When Sc3NiAl4 (Im-3m, cubic) is calculated with vdW-DF-C09 (remark: doubtful: it includes the strain energy of another functional's geometry), the mixing energy relative to ScAl and NiAl in the Pm-3m structure is 174.1 meV atom⁻¹.